{"compound": "strontium silver indium selenide (SrAg2InSe4)", "space_group": "I-42m, #121", "method": "r2SCAN+rVV10", "field gradient Vzz (In) [×10²¹ V/m²]": -1.18, "field gradient's asymmetry (In)": 0.00, "quadrupole coupling size (In) [MHz]": 22.0, "highest NQR line (In) [MHz]": 3.67, "field gradient Vzz (Se) [×10²¹ V/m²]": -24.3, "field gradient's asymmetry (Se)": 0.18}
{"compound": "Sr2YNi2AlO7", "space_group": "Ima2, #46", "method": "r2SCAN+U", "field gradient Vzz (Ni) [×10²¹ V/m²]": 11.8, "field gradient's asymmetry (Ni)": 0.08, "quadrupole coupling size (Ni) [MHz]": 46.3, "highest NQR line (Ni) [MHz]": 23.2, "field gradient Vzz (Al) [×10²¹ V/m²]": -2.77, "field gradient's asymmetry (Al)": 0.30}
{"compound": "Cs2TlBiCl6", "space_group": "P21/c", "method": "r2SCAN+rVV10", "field gradient Vzz (Cs) [×10²¹ V/m²]": 2.53, "field gradient's asymmetry (Cs)": 0.96, "quadrupole coupling size (Cs) [MHz]": 0.210, "highest NQR line (Cs) [MHz]": 0.040, "field gradient Vzz (Tl) [×10²¹ V/m²]": 2.86, "field gradient's asymmetry (Tl)": 0.38}
{"compound": "C15H17ClN2O", "space_group": "P-1, #2", "method": "r2SCAN+rVV10", "field gradient Vzz (O) [×10²¹ V/m²]": -14.0, "field gradient's asymmetry (O)": 0.81, "quadrupole coupling size (O) [MHz]": 8.68, "highest NQR line (O) [MHz]": 2.37, "field gradient Vzz (Cl) [×10²¹ V/m²]": -1.67, "field gradient's asymmetry (Cl)": 0.65}
{"compound": "molybdenum oxide (MoO3)", "space_group": "Cmcm, #63", "method": "r²SCAN", "field gradient Vzz (Mo) [×10²¹ V/m²]": -9.77, "field gradient's asymmetry (Mo)": 0.71, "quadrupole coupling size (Mo) [MHz]": 5.20, "highest NQR line (Mo) [MHz]": 1.44}
{"compound": "V-Ru-Ir compound VRu2Ir", "space_group": "Ama2, #40", "method": "r²SCAN", "field gradient Vzz (V) [×10²¹ V/m²]": -1.70, "field gradient's asymmetry (V)": 0.20, "quadrupole coupling size (V) [MHz]": 2.13, "highest NQR line (V) [MHz]": 0.455}
{"compound": "Ti-Zn-In compound Ti9ZnIn2", "space_group": "P4/mmm, #123", "method": "r²SCAN", "field gradient Vzz (Zn) [×10²¹ V/m²]": -0.35, "field gradient's asymmetry (Zn)": 0.00, "quadrupole coupling size (Zn) [MHz]": 1.04, "highest NQR line (Zn) [MHz]": 0.312, "field gradient Vzz (In) [×10²¹ V/m²]": 0.07, "field gradient's asymmetry (In)": 0.00}
{"compound": "CsPtIO6", "space_group": "P312, #149", "method": "r²SCAN", "field gradient Vzz (Cs) [×10²¹ V/m²]": -16.8, "field gradient's asymmetry (Cs)": 0.00, "quadrupole coupling size (Cs) [MHz]": 1.40, "highest NQR line (Cs) [MHz]": 0.299, "field gradient Vzz (I) [×10²¹ V/m²]": 8.16, "field gradient's asymmetry (I)": 0.00}
{"compound": "antifluorite K2ReCl6", "space_group": "Fm-3m", "method": "r2SCAN+rVV10", "field gradient Vzz (K) [×10²¹ V/m²]": 0.005, "field gradient's asymmetry (K)": 0.00, "quadrupole coupling size (K) [MHz]": 0.0076, "highest NQR line (K) [MHz]": 0.0038, "field gradient Vzz (Re) [×10²¹ V/m²]": 0.00, "field gradient Vzz (Cl) [×10²¹ V/m²]": 13.7}
{"compound": "calcium nickel antimonide (CaNi4Sb12)", "space_group": "Im-3, #204", "method": "r²SCAN", "field gradient Vzz (Ca) [×10²¹ V/m²]": 0.00, "field gradient Vzz (Ni) [×10²¹ V/m²]": -0.81, "field gradient's asymmetry (Ni)": 0.00, "quadrupole coupling size (Ni) [MHz]": 3.17, "highest NQR line (Ni) [MHz]": 1.59, "field gradient Vzz (Sb) [×10²¹ V/m²]": -8.77}
{"compound": "Sc-Ti-Ru compound ScTi2Ru3", "space_group": "P4/mmm, #123", "method": "r²SCAN", "field gradient Vzz (Sc) [×10²¹ V/m²]": -0.28, "field gradient's asymmetry (Sc)": 0.00, "quadrupole coupling size (Sc) [MHz]": 1.50, "highest NQR line (Sc) [MHz]": 0.321, "field gradient Vzz (Ti) [×10²¹ V/m²]": -0.06, "field gradient's asymmetry (Ti)": 0.00}
{"compound": "Mn2RhPd9", "space_group": "P4/mmm", "method": "r²SCAN", "field gradient Vzz (Mn) [×10²¹ V/m²]": 0.07, "field gradient's asymmetry (Mn)": 0.00, "quadrupole coupling size (Mn) [MHz]": 0.527, "highest NQR line (Mn) [MHz]": 0.158}
{"compound": "La-Sc-Pd compound LaScPd3", "space_group": "P21/c, #14", "method": "r²SCAN", "field gradient Vzz (La) [×10²¹ V/m²]": 6.72, "field gradient's asymmetry (La)": 0.44, "quadrupole coupling size (La) [MHz]": 33.5, "highest NQR line (La) [MHz]": 7.03, "field gradient Vzz (Sc) [×10²¹ V/m²]": 1.93, "field gradient's asymmetry (Sc)": 0.89}
{"compound": "ScMn2CP", "space_group": "Cmcm, #63", "method": "r²SCAN", "field gradient Vzz (Sc) [×10²¹ V/m²]": 3.64, "field gradient's asymmetry (Sc)": 0.01, "quadrupole coupling size (Sc) [MHz]": 19.4, "highest NQR line (Sc) [MHz]": 4.15, "field gradient Vzz (Mn) [×10²¹ V/m²]": 3.16, "field gradient's asymmetry (Mn)": 0.58}
{"compound": "Sr-Ni-Zn compound SrNiZn", "space_group": "C2/m, #12", "method": "r²SCAN", "field gradient Vzz (Sr) [×10²¹ V/m²]": 4.13, "field gradient's asymmetry (Sr)": 0.45, "quadrupole coupling size (Sr) [MHz]": 30.4, "highest NQR line (Sr) [MHz]": 4.99, "field gradient Vzz (Ni) [×10²¹ V/m²]": 1.01, "field gradient's asymmetry (Ni)": 0.70}
{"compound": "Sc-Ni-Zn compound ScNi2Zn10", "space_group": "Cmcm, #63", "method": "r²SCAN", "field gradient Vzz (Sc) [×10²¹ V/m²]": 0.69, "field gradient's asymmetry (Sc)": 0.23, "quadrupole coupling size (Sc) [MHz]": 3.68, "highest NQR line (Sc) [MHz]": 0.785}
{"compound": "Ti4NiAg", "space_group": "P4/mmm", "method": "r²SCAN", "field gradient Vzz (Ni) [×10²¹ V/m²]": -1.82, "field gradient's asymmetry (Ni)": 0.00, "quadrupole coupling size (Ni) [MHz]": 7.11, "highest NQR line (Ni) [MHz]": 3.56, "field gradient Vzz (Ag) [×10²¹ V/m²]": -4.96, "field gradient's asymmetry (Ag)": 0.00}
{"compound": "silver niobium vanadium sulfide (Ag2NbVS4)", "space_group": "P-6m2, #187", "method": "r²SCAN", "field gradient Vzz (Ag) [×10²¹ V/m²]": -18.8, "field gradient's asymmetry (Ag)": 0.00, "field gradient Vzz (Nb) [×10²¹ V/m²]": -4.76, "field gradient's asymmetry (Nb)": 0.09, "quadrupole coupling size (Nb) [MHz]": 36.8, "highest NQR line (Nb) [MHz]": 6.13}
{"compound": "Cs3TlNp2Se6", "space_group": "C2/m", "method": "r2SCAN+rVV10", "field gradient Vzz (Tl) [×10²¹ V/m²]": 12.8, "field gradient's asymmetry (Tl)": 0.35}
{"compound": "YFe2Si3", "space_group": "Cmcm", "method": "r²SCAN", "field gradient Vzz (Y) [×10²¹ V/m²]": -2.41, "field gradient's asymmetry (Y)": 0.97, "field gradient Vzz (Fe) [×10²¹ V/m²]": -2.06, "field gradient's asymmetry (Fe)": 0.08}
{"compound": "cesium gadolinium bromide (Cs3Gd2Br9)", "space_group": "R-3c, #167", "method": "r2SCAN+rVV10", "field gradient Vzz (Cs) [×10²¹ V/m²]": -1.87, "field gradient's asymmetry (Cs)": 0.05, "quadrupole coupling size (Cs) [MHz]": 0.155, "highest NQR line (Cs) [MHz]": 0.033, "field gradient Vzz (Gd) [×10²¹ V/m²]": 4.94, "field gradient's asymmetry (Gd)": 0.00}
{"compound": "Fe-Zn-Al compound Fe2ZnAl3", "space_group": "P4/mmm, #123", "method": "r²SCAN", "field gradient Vzz (Fe) [×10²¹ V/m²]": 1.81, "field gradient's asymmetry (Fe)": 0.00, "field gradient Vzz (Zn) [×10²¹ V/m²]": -3.59, "field gradient's asymmetry (Zn)": 0.00, "quadrupole coupling size (Zn) [MHz]": 10.6, "highest NQR line (Zn) [MHz]": 3.17}
{"compound": "SrPbBr2F2", "space_group": "P4mm, #99", "method": "r²SCAN", "field gradient Vzz (Sr) [×10²¹ V/m²]": 3.20, "field gradient's asymmetry (Sr)": 0.00, "quadrupole coupling size (Sr) [MHz]": 23.6, "highest NQR line (Sr) [MHz]": 3.94, "field gradient Vzz (Pb) [×10²¹ V/m²]": 7.57, "field gradient's asymmetry (Pb)": 0.00}
{"compound": "Mg-Zn-Al compound Mg2ZnAl2", "space_group": "C2/c, #15", "method": "r²SCAN", "field gradient Vzz (Mg) [×10²¹ V/m²]": -0.58, "field gradient's asymmetry (Mg)": 0.49, "quadrupole coupling size (Mg) [MHz]": 2.80, "highest NQR line (Mg) [MHz]": 0.805, "field gradient Vzz (Zn) [×10²¹ V/m²]": 3.03, "field gradient's asymmetry (Zn)": 0.30}
{"compound": "rubidium mercury tin bromide (Rb2HgSnBr6)", "space_group": "R-3, #148", "method": "r2SCAN+rVV10", "field gradient Vzz (Br) [×10²¹ V/m²]": 27.9, "field gradient's asymmetry (Br)": 0.02, "quadrupole coupling size (Br) [MHz]": 208, "highest NQR line (Br) [MHz]": 104}
{"compound": "Pb2OI2", "space_group": "C2/m, #12", "method": "r2SCAN+rVV10", "field gradient Vzz (O) [×10²¹ V/m²]": -5.73, "field gradient's asymmetry (O)": 0.41, "quadrupole coupling size (O) [MHz]": 3.55, "highest NQR line (O) [MHz]": 1.03}
{"compound": "calcium gold antimonide (Ca6AuSb2)", "space_group": "P-62m, #189", "method": "r2SCAN+rVV10", "field gradient Vzz (Sb) [×10²¹ V/m²]": 0.93, "field gradient's asymmetry (Sb)": 0.00, "quadrupole coupling size (Sb) [MHz]": 12.2, "highest NQR line (Sb) [MHz]": 3.67}
{"compound": "Ti(HPO3)2", "space_group": "P-3, #147", "method": "r2SCAN+U+rVV10", "field gradient Vzz (Ti) [×10²¹ V/m²]": 0.61, "field gradient's asymmetry (Ti)": 0.00, "quadrupole coupling size (Ti) [MHz]": 3.62, "highest NQR line (Ti) [MHz]": 0.775, "field gradient Vzz (H) [×10²¹ V/m²]": 1.68, "field gradient's asymmetry (H)": 0.00}
{"compound": "Co-Ni-Rh compound CoNi8Rh4", "space_group": "C2/m, #12", "method": "r²SCAN", "field gradient Vzz (Co) [×10²¹ V/m²]": 1.60, "field gradient's asymmetry (Co)": 0.74, "quadrupole coupling size (Co) [MHz]": 16.3, "highest NQR line (Co) [MHz]": 3.29}
{"compound": "strontium gallium nitride (Sr3Ga2N4)", "space_group": "C2/c, #15", "method": "r²SCAN", "field gradient Vzz (Ga) [×10²¹ V/m²]": 2.68, "field gradient's asymmetry (Ga)": 0.61, "quadrupole coupling size (Ga) [MHz]": 11.1, "highest NQR line (Ga) [MHz]": 5.88}
{"compound": "Ni-In-Al compound Ni2InAl", "space_group": "P4/mmm, #123", "method": "r²SCAN", "field gradient Vzz (Ni) [×10²¹ V/m²]": -0.66, "field gradient's asymmetry (Ni)": 0.00, "quadrupole coupling size (Ni) [MHz]": 2.60, "highest NQR line (Ni) [MHz]": 1.30, "field gradient Vzz (In) [×10²¹ V/m²]": -4.57, "field gradient's asymmetry (In)": 0.00}
{"compound": "Hf-Mn-In compound Hf3Mn2In3", "space_group": "P-62m, #189", "method": "r²SCAN", "field gradient Vzz (Hf) [×10²¹ V/m²]": 19.3, "field gradient's asymmetry (Hf)": 0.40, "quadrupole coupling size (Hf) [MHz]": 1570, "highest NQR line (Hf) [MHz]": 331, "field gradient Vzz (Mn) [×10²¹ V/m²]": 0.29, "field gradient's asymmetry (Mn)": 0.00}